DFT results

## amorphous InGaZnO₄ quenched at 270 K/ps, H atom (neighbours Ga at 1.61 Å (which has 3 O), Zn at 2.02 Å (3 O); nearest O at 2.62 and 2.65 Å) at an O vacancy holding two H (charge 0; as two H on metals; the missing O was bonded to 2 Ga and 1 Zn; nearest metals Zn at 1.8 Å, Ga at 2.0 Å, Ga at 2.2 Å, In at 3.6 Å and Zn at 3.7 Å)
LAK on r²SCAN geometries results
remark: such values missed their lab check, which had only other elements; a learned potential made the glass; includes a lasting rearrangement of the glass
NQCC C_Q for ²H: 0.076 MHz
ηQ: 0.08

## CO₂/Cl/Si₀.₅Ge₀.₅(100)-(2×1) with 1 ML Cl, i.e. one Cl per surface dimer atom, coverage 0.82 per nm², intact
r²SCAN+rVV10 results
remark: one random arrangement of the alloy
net atoms-in-molecules (Bader) charge on the adsorbate: -0.01 e
ΔE_vac on adsorption: -0.02 eV

## amorphous In-Ga-Zn oxide (In:Ga:Zn = 5:1:6), O atom (bonded to 2 In and 2 Zn at 2.03 to 2.18 Å), defect-free, quenched sample 3
LAK on r²SCAN geometries results
remark: such values missed their lab check; a learned potential made the glass
C_Q(¹⁷O): 2.89 MHz

## 2-cation-layer free-standing (2̄01) slab of C2/m θ-Al₂O₃, indexed on a 11.8 × 2.9 × 5.6 Å cell, bare
r²SCAN+rVV10 results
remark: not checked against measurements; the film left that phase as it relaxed, and what it became depends on the search
⟨M–O⟩ bond length of 3-coordinated O at the lower-vacuum-level termination: 1.84 angstrom
Bader charge averaged over O sites bound to 3 cations on the face of lower vacuum level: -1.66 e